Ta(CH3)Br4(ads) on Al3Ta(110) with Al termination was studied in rev-vdW-DF2, where its shortest bond from adsorbate Ta to surface Ta equals 3.05 Å, its shortest bond from adsorbate Ta to surface Al equals 3.14 Å, its shortest bond from adsorbate Br to surface Al equals 2.48 Å, its longest Ta-Br bond length within the adsorbate equals 2.68 Å, its Ta-C bond length within the adsorbate equals 2.29 Å and its C-H bond length within the adsorbate equals 1.10 Å.